{"compound": "MoPd5Si4", "space_group": "P4/mmm", "method": "DFT (PBEsol)", "DOS near EF (about ±0.2 eV) [states/eV per atom]": 0.486, "GH [GPa]": 40.34, "E_VRH [GPa]": 113.2, "elastic stiffness constant C11 [GPa]": 237.0, "elastic stiffness constant C12 [GPa]": 166.0, "elastic stiffness constant C13 [GPa]": 179.7}
{"compound": "Cl6Fr2Hf", "space_group": "P-3m1", "method": "PET-MAD-S 1.6 (machine-learned potential)", "bulk modulus B0 [GPa]": 14}
{"compound": "Co2GaIr2Ti2Zn", "space_group": "P-4m2", "method": "r²SCAN+rVV10", "V/N [Å³/atom]": 13}
{"compound": "NaLaHf2O6", "space_group": "P4/mmm", "method": "revTPSS", "remark": "doubtful: it includes the strain energy of another functional's geometry", "formation energy from the elements [eV atom⁻¹]": -3.3}